First-principles data

When MgFeCl$_6$ (R$\bar{3}$) (nonmagnetic calculation) is calculated with SOGGA, the density of states within about 0.4 eV of the Fermi energy is 0.877 states/eV per atom.

When TiNbC (R3m) (on the lattice of HfTiC) is calculated with DFT-PBEsol, the density of states within about 0.4 eV of the Fermi energy is 0.859 states/eV per atom.

When AlTeS (P2$_1$/c) is calculated with DFT-PBEsol (remark: doubtful), the density of states within about 0.4 eV of the Fermi energy is 0.189 states/eV per atom.

We ran OFR2 on trigonal Pd2AuTe6 (P-31m, trigonal) (P-31m order with 67% unlike pairs) and found that its density of states within about 0.4 eV of the Fermi energy is 0.513 states/eV per atom.

When ordered Ca$_4$Mg$_{2.5}$Zn$_{0.5}$ (Cmmm) (P = 2 GPa) is calculated with DFT-r2SCAN, the density of states within about 0.4 eV of the Fermi energy is 0.719 states/eV per atom.

We ran DFT-PBEsol on Pt2Ag (Cmmm) (remark: doubtful: it relaxed to a cell whose proportions differ from the given one's by over 8%) and found that its density of states within about 0.4 eV of the Fermi energy is 0.962 states/eV per atom and its ΔE vs. I4/mmm order is 20.95 meV/atom.

We ran DFT-PBEsol on Ag8In3Sb (R3m) (remark: doubtful: the k-mesh, or the interpolation on it, may be too coarse) and found that its density of states within about 0.4 eV of the Fermi energy is 0.275 states/eV per atom.

When ordered Hf$_{0.25}$Zr$_{0.25}$Ti$_{0.5}$NiSi (Cm) (+1.6% uniaxial strain parallel to [100]) is calculated with DFT-r2SCAN, the density of states within about 0.4 eV of the Fermi energy is 0.585 states/eV per atom.

We ran r2SCAN+D3(BJ) on Pt$_3$SeS$_3$Te$_2$ (P3m1) (P3m1 site ordering, fraction of unlike pairs = 17%) and found that its density of states within about 0.4 eV of the Fermi energy is 0.256 states/eV per atom and its energy difference ΔE with respect to the P3m1 arrangement having 33% dissimilar-atom pairs is -1.025 meV/atom.

When Zr$_2$Ti$_2$Ru$_3$N$_7$ (R3m) is calculated with OFR2, the density of states within about 0.4 eV of the Fermi energy is 0.319 states/eV per atom.

When MoSn$_4$S$_8$Se$_2$ (P3m1) is calculated with r2SCAN+rVV10, the density of states within about 0.4 eV of the Fermi energy is 0.164 states/eV per atom.

When TiSn$_2$TaSe$_3$S$_5$ (Pm) is calculated with DFT (LDA), the density of states within about 0.4 eV of the Fermi energy is 0.304 states/eV per atom.